Calculated properties

GeS, sheet, +1.6% uniaxial strain in its plane, at right angles to a shortest lattice vector, other dimensions held by HSE06@PBE -> valence band maximum below the vacuum level 4.97 eV
PbAgAs (P4_2/mmc, No. 131), under 1.5 GPa pressure by SevenNet-l3i5 (machine-learned potential) -> minimum optical phonon frequency ω_min at the Γ point (imaginary modes negative) -49.32 cm⁻¹